First-principles data

With DFT-PBEsol, we obtain for Co₃Cu₇ [C2/m, #12] a density of 9.298 g/cm³, a mean distance to the nearest neighbour of 2.451 Å, a lattice constant a of 12.74 Å, a lattice constant b of 3.534 Å, a lattice constant c of 5.018 Å and a β of the conventional cell of 100.7 °.

Calculations on CoIr₂PdSi₂ [P3m1, #156] with DFT-r2SCAN yield a density of 12.74 g/cm³, a mean distance to the nearest neighbour of 2.439 Å, a lattice constant a of 4.038 Å, a lattice constant c of 11.18 Å and a mean distance from the Pd site to its first shell of neighbours of 2.759 Å.

Calculations on HfZrVTe6 [Cm] (spins alternating (010) planes) with r2SCAN+D3(BJ) yield a density of 6.888 g/cm³ and a mean distance to the nearest neighbour of 2.820 Å.

With DFT-r2SCAN, we obtain for PSiTl [R3m, #160] a density of 5.910 g/cm³, a mean distance to the nearest neighbour of 2.443 Å, a lattice constant a of 4.089 Å, a lattice constant c of 30.67 Å and a mean distance from the Tl site to its 4 nearest neighbours of 2.584 Å.

With r2SCAN+rVV10, we obtain for MoSnTe₄ [Cm, #8] a density of 7.009 g/cm³, a mean distance to the nearest neighbour of 2.772 Å, a lattice constant a of 13.04 Å, a lattice constant b of 3.713 Å, a lattice constant c of 7.268 Å and a β of the conventional cell of 102.5 °.

Calculations on SSc₄W₃ [Cmmm, #65] with DFT-r2SCAN yield a density of 8.299 g/cm³, a mean distance to the nearest neighbour of 2.614 Å, a lattice constant a of 9.634 Å, a lattice constant b of 10.75 Å, a lattice constant c of 2.949 Å and a mean distance from the W site to its 6 nearest neighbours of 2.850 Å.

With DFT-r2SCAN, we obtain for CInTi₂ [R3m, #160] a density of 6.147 g/cm³, a mean distance to the nearest neighbour of 2.346 Å, a lattice constant a of 3.126 Å, a lattice constant c of 21.31 Å and a mean distance from the In site to its 13 nearest neighbours of 3.118 Å. When CInTi2 (P63/mmc) is measured, the density is 6.2 g/cm³ (theoretical density from lattice parameters).

Calculations on CCu₄SSr [P6̄m2, #187] with DFT-r2SCAN yield a density of 5.294 g/cm³, a mean distance to the nearest neighbour of 2.095 Å, a lattice constant a of 4.584 Å, a lattice constant c of 6.652 Å and a mean distance from the Cu site to its first shell of neighbours of 2.746 Å.

Calculations on Al₂GaLa₂Sb [P6̄m2, #187] with DFT-r2SCAN yield a density of 5.670 g/cm³, a mean distance to the nearest neighbour of 2.860 Å, a lattice constant a of 4.503 Å, a lattice constant c of 8.725 Å and a mean distance from the Sb site to its 3 nearest neighbours of 2.600 Å.

Calculations on Sc6SiC2I6 [C2/m] with r2SCAN+D3(BJ) yield a density of 4.844 g/cm³, a mean distance to the nearest neighbour of 2.618 Å, a lattice constant a of 6.518 Å, a lattice constant b of 11.29 Å, a lattice constant c of 10.32 Å and a β of the conventional cell of 102.1 °.

With DFT-r2SCAN, we obtain for AlInSe₆W [P3̄1c, #163] a density of 6.285 g/cm³, a mean distance to the nearest neighbour of 2.538 Å, a lattice constant a of 6.518 Å, a lattice constant c of 11.48 Å and a mean distance from the Se site to its 2 nearest neighbours of 2.511 Å.

With DFT-r2SCAN, we obtain for GaMg₃Sn₄Sr₂ [P4̄m2, #115] a density of 4.772 g/cm³, a mean distance to the nearest neighbour of 2.993 Å, a lattice constant a of 4.849 Å, a lattice constant c of 11.73 Å and a mean distance from the Mg site to its first shell of neighbours of 2.863 Å.

Calculations on O₆SnV₂ [P3̄1m, #162] (ferromagnetic (112̄0) sheets with alternating magnetization) with DFT-r2SCAN yield a density of 5.639 g/cm³ and a mean distance to the nearest neighbour of 1.873 Å.

With DFT-HSE06, we obtain for AgAlSiTe2Se2 [C2] (C2 order with 33% unlike pairs) a density of 4.740 g/cm³, a mean distance to the nearest neighbour of 2.425 Å, a lattice constant a of 8.873 Å, a lattice constant b of 10.52 Å, a lattice constant c of 13.54 Å and a β of the conventional cell of 106.7 °.

Calculations on Rh21PdPt2 [Immm] with DFT-r2SCAN yield a density of 13.24 g/cm³, a mean distance to the nearest neighbour of 2.694 Å, a lattice constant a of 5.396 Å, a lattice constant b of 7.630 Å, a lattice constant c of 16.19 Å and a mean distance from the Pd site to its 12 nearest neighbours of 2.700 Å.

With rev-vdW-DF2, we obtain for Pt₂Sn₂Te₁₀V [P3̄m1, #164] a density of 7.794 g/cm³, a mean distance to the nearest neighbour of 2.832 Å, a lattice constant a of 4.085 Å, a lattice constant c of 28.82 Å and a mean distance from the Te site to its 3 nearest neighbours of 2.838 Å.